Compound & Space group & System & Theory & Remark & Result \\
\hline
tetragonal Ag$_{4}$Al$_{5}$ & I4/mmm, tetragonal & (100) face, film thickness 12.8 Å & LDA & doubtful: it includes the strain energy of another functional's geometry & surface energy 1.06 J/m² \\
RhPdAgIn & F-43m & Li substituting for Pd, 1 in 8 & PBEsol & - & density of states within about 0.4 eV of the Fermi level 0.339 states/eV per atom \\
tetragonal CdSn$_{4}$Te$_{5}$ & I4/mmm, tetragonal & (001) face, film thickness 15.5 Å & PBEsol & doubtful & work function 4.36 eV \\
Ca2MnSnSe4 & P2/m & - & HSE06 & - & calculated widest gap near the Fermi level 1.836 eV; calculated gap between filled and empty levels 1.836 eV; largest spin moment on one atom 4.708 μB \\
GdCuGe & P63/mmc & Si substituting for Ge, 1 in 8 & PBEsol & - & substitution energy 0.07 eV \\
cubic ZnO & F$\bar{4}$3m, cubic & Mn atom occupying a Zn lattice site (MnZn), substitution level 1/27 & SOGGA & - & net spin moment of the cell 4.925 μB; largest spin moment on one atom 4.247 μB \\
tetragonal CsNaTe & P4/nmm, tetragonal & (100) face, film thickness 5.2 Å & r²SCAN+D4 & - & electron affinity 0.86 eV \\
tetragonal Pd$_{2}$CuIn & I4/mmm, tetragonal & - & HSE06 & - & density of states within about 0.2 eV of the Fermi level 0.199 states/eV per atom; mean Fermi velocity 12.66 10⁵ m/s \\